We ran a collision-limit estimate on ωB97M(2)//PBE0-D3(BJ) on the gas-phase reaction Mo(PF3)5 → Mo(PF3)4 + PF3 (remark: not checked against measurements) and found that its upper bound on log10(k∞/s⁻¹) at 200 °C is 0.3, its upper bound on log10(k∞/s⁻¹) at 300 °C is 3.5 and its upper bound on log10(k∞/s⁻¹) at 400 °C is 5.8.